Within HSE06 on r2SCAN geometries, an In atom (bonded to 6 O; 2.84 Å from the defect) at an O vacancy holding two H (charge 0; as two H on metals; the missing O was bonded to 1 In and 3 Zn; nearest metals Zn at 1.8 Å, In at 1.8 Å, Zn at 2.2 Å, Zn at 2.7 Å and In at 3.2 Å) in amorphous indium-zinc oxide (1:2 In:Zn) (remark: such values missed their lab check, which had only other elements; a learned potential made the glass) is found to have a quadrupole coupling C_Q of ¹¹⁵In of 245 MHz.